We ran DFT (r2SCAN) on an O atom (bonded to 3 Ga; 3.40 Å from the defect) at interstitial H (charge -1; as H on metal; nearest metals Ga at 1.6 Å, In at 2.2 Å, Ga at 3.0 Å, Zn at 3.0 Å and Ga at 3.3 Å) in amorphous InGaZnO_x (In/Ga/Zn molar ratio 2/3/1) (remark: not checked against measurements; a learned potential made the glass; usually not the lowest form at this charge; includes a lasting rearrangement of the glass; without the cell's charged background, about 0.2 eV higher per unit of positive charge; with the core hole its sign may differ) and found that its initial-state O 1s binding-energy shift (relative to its element's mean in the defect-free film) is 0.33 eV and its initial-state O 1s binding-energy shift (relative to the same atom without the defect) is 0.01 eV.